Task: estimate the r2SCAN+rVV10 result for a t-HfO₂ (110) slab in vacuum (P42/nmc, 6 cation layers) (hkl for a 3.6 × 3.6 × 5.2 Å cell, ε_biax = +1.5%, bare, symmetry enforced) (remark: not checked against measurements; keeps its phase only while its symmetry is held).
Answer: mean QTAIM charge of the cations in cation plane 1 from the surface (top and bottom averaged) 2.60 e, mean QTAIM charge of the cations in cation plane 2 from the surface (top and bottom averaged) 2.67 e and mean QTAIM charge of the cations in cation plane 3 from the surface (top and bottom averaged) 2.66 e

Q: What does r2SCAN+rVV10 give for a free-standing (001) slab of polar orthorhombic (Pca21) Hf₀.₅Zr₀.₅O₂ with 12 cation layers (polar direction c, Hf/Zr/Hf/Zr plane sequence, per 26 Å² cell the positive face gains 1 F⁻ and the negative face has as many O replaced with F) (remark: not checked against measurements)?
A: The mean cation q_Bader (cation layer 1 from the +P face) is 2.64 e, the mean cation q_Bader (cation layer 2 from the +P face) is 2.67 e, the mean cation q_Bader (cation layer 3 from the +P face) is 2.67 e, the mean cation q_Bader (cation layer 4 from the +P face) is 2.67 e, the mean cation q_Bader (cation layer 5 from the +P face) is 2.67 e and the mean cation q_Bader (cation layer 6 from the +P face) is 2.67 e.

Task: estimate the r2SCAN+rVV10 result for a free-standing (100) slab of polar orthorhombic (Pca21) ZrO₂ with 2 cation layers (polar along c, both faces bare) (remark: not checked against measurements; the film left that phase as it relaxed, and what it became depends on the search).
Answer: mean QTAIM charge of the cations in cation plane 1 from the surface (top and bottom averaged) 2.60 e